DFT results

- L12 Fe<sub>3</sub>Ge (311) surface, film thickness 6.5 Å: r²SCAN surface energy 2.0 J/m2
- indium(III) chloride (InCl<sub>3</sub>), isolated sheet: GGA-PBEsol ionization energy 8.1 eV
- PtSSe<sub>3</sub>Zr (Cm): r²SCAN+D3(BJ) mean electron mass 0.44 m_e
- As<sub>3</sub>Ba<sub>2</sub>La<sub>4</sub>N<sub>2</sub> (101) surface (I4/mmm), film thickness 4.8 Å: HSE (remark: doubtful: it includes the strain energy of another functional's geometry) surface energy 0.5 J/m2
- arsenopyrite-type iridium pernitride (010) surface, film thickness 7.3 Å: GGA-PBEsol computed band gap 0.0 eV
- GaI<sub>4</sub>In<sub>2</sub>Na (P2/m), neutral I vacancy (next to 1 Ga, 3 In and 2 Na), 32-atom simulation cell: vdW-DF-C09 net spin moment of the cell 1 μB, largest spin moment on one atom 0.278 μB
- AsGa<sub>2</sub>In<sub>3</sub>Sb<sub>4</sub> (P1), Pb substitutional on In (next to 1 As and 3 Sb), 1/9 substitution: r²SCAN computed gap between filled and empty levels 0.000 eV
- theta-Al2O3 (C2/m): r²SCAN+rVV10 (remark: doubtful: it includes the strain energy of another functional's geometry) energy of formation -3.4 eV/atom; vs lab value: Al2O3 (corundum (α), R-3c): formation enthalpy = -399.09 kcal/mol, or -3.4612 eV/atom (298 K)
- C<sub>2</sub>Mo<sub>3</sub>N<sub>2</sub>Ta (P-6m2): GGA-PBEsol density of states within about 0.4 eV of the Fermi level 0.257 states/eV per atom
- Sc<sub>3</sub>Se (001) surface (Cmcm), film thickness 8.5 Å: HSE work function 3.1 eV
- In<sub>5</sub>MgNi (P4/mmm), Ag substitutional on Mg, 1/4 substitution: GGA-PBEsol substitution energy 0.5 eV
- IrMgP (100) surface (Pnma), film thickness 6.4 Å: r²SCAN+SOC (remark: doubtful: it includes the strain energy of another functional's geometry) surface energy 1.2 J/m2
- Al<sub>5</sub>Co<sub>4</sub>Ru (P4/mmm): PET-OMat-S (machine-learned potential) energy of formation -0.6 eV/atom
- full-Heusler PbPd<sub>2</sub>Sc (110) surface, film thickness 9.3 Å: GGA-PBEsol surface energy 1.1 J/m2
- tungsten (W) (Im-3m): r²SCAN density of states within about 0.4 eV of the Fermi level 0.473 states/eV per atom
- AuCa<sub>2</sub>Ge<sub>4</sub>Ni<sub>3</sub> (P-4m2), neutral Au antisite on the Ni site (5-fold site), 30-atom supercell, referenced to the pure elements: r²SCAN+rVV10 defect formation energy 0.5 eV
- CrGa<sub>2</sub>S<sub>4</sub> (P-3m1), isolated sheet, 1L: r²SCAN+rVV10 (remark: doubtful) cleavage energy 0.3 J/m2
- PdAuSn8 (P2/c): rMS-RPBEl density of states within about 0.4 eV of the Fermi level 0.397 states/eV per atom
- beta-lutetium pyrosilicate, Ta substitutional on Lu, 1/6 substitution: GGA-PBEsol (remark: doubtful: two programs disagree under PBEsol) largest spin moment on one atom 0.939 μB
- A15 AuTa<sub>3</sub> (Pm-3n), In substitutional on Au, 1/8 substitution: HSE density of states within about 0.4 eV of the Fermi level 0.823 states/eV per atom
- AuPd (100) surface (Pmma), film thickness 9.3 Å: GGA-PBEsol density of states within about 0.2 eV of the Fermi level 0.870 states/eV per atom
- Cd<sub>2</sub>HgMgS<sub>4</sub> (I-42m), Ag substitutional on Mg, 1/4 substitution: GGA-PBEsol substitution energy 3.4 eV
- Ga<sub>2</sub>Ru (001) surface (Fddd), film thickness 6.5 Å: r²SCAN+D3(BJ)-ATM work function 4.4 eV
- Al<sub>3</sub>GaN<sub>3</sub>Sb (P3m1), isolated sheet, N = 2 layers: HSE computed band gap 0.0 eV